Calculated properties

the study of adsorption in HSE06 (starting from r2SCAN's structures) gives LiBaP(10-10) surface (P6_3/mmc) a HSE06-calculated carbon adsorption energy ΔE_C of 4.07 eV.
the study of adsorption in HSE06 (starting from r2SCAN's structures) gives MgPd6Sn(201) surface (P4/mmm) a HSE06-calculated carbon adsorption energy ΔE_C of 2.737 eV, a ΔE_ads(CH3) at the HSE06 level of 0.91 eV and a HSE06 adsorption energy of C relative to that of CH3 of 1.82 eV.
the study of adsorption in HSE06 (starting from r2SCAN+rVV10's structures) predicts that chalcopyrite BeSnAs2(110) surface has a HSE06-calculated carbon adsorption energy ΔE_C of 3.92 eV.